First-principles data

Compound, Space group, Case, Method, Result
1T-PdSe2, -, "two-dimensional (2D) nanosheet, 1 layer", r2SCAN+D3(BJ), mean nearest-neighbour (NN) spacing 2.502 angstrom; thickness between the outermost atoms 2.667 angstrom; lattice parameter a 3.666 angstrom
Hf2CSb (11-20) surface, "P63/mmc, hexagonal", 6.8 Å film, r2SCAN+SOC, work function φ 3.9 eV
RhNi2Zn3, "P4/mmm, tetragonal", "platinum substituting for nickel, 1 in 8", HSE06, DOS near EF (about ±0.4 eV) 0.234 states/eV per atom
Ge2VF8, "C2/m, monoclinic", -, LDA+U, calculated E_LUMO − E_HOMO 1.550 eV